Simulation summary

Compound, Case, Theory, Remark, Core-level Al 2p3/2 binding-energy shift (relative to the substrate's own line) [eV]
amorphous Al2O3 bearing 7.2 OH groups per square nanometer, "surface Al atom (bonded to 5 O, and to N of the adsorbate; 1.9 Å below the adsorbate-free surface's top heavy atom) beside intact adsorbed MeNH2, coverage 0.90 per nm²", HSE06 ΔSCF on r2SCAN+rVV10 geometries, "one small patch, and a learned potential made the glass; the surface is metastable, as it has a lower form", 0.55